Simulation summary

HSE06 on r2SCAN geometries run on a-InGaZnO4 at a low density of 5.53 g/cm³, O atom (bonded to 2 Ga and 1 Zn; 3.16 Å from the defect) at interstitial H (charge -1; as H on metal; nearest metals Zn at 1.7 Å, In at 1.9 Å, Zn at 3.0 Å, Ga at 3.3 Å and Ga at 3.5 Å) (remark: such values missed their lab check; a learned potential made the glass; usually not the lowest form at this charge) finished: ¹⁷O NMR quadrupolar coupling parameter C_Q = 4.82 MHz